DFT results

| Crystal | Space group | Functional | Result |
|---|---|---|---|
| rhombohedral BeIn15As15S | R3m, #160 | HSEsol | formation energy -0.35 eV atom⁻¹ |
| orthorhombic LiCu2MgAlTe4 | Pnma, #62 | r2SCAN meta-GGA | bulk modulus B_0 43 GPa |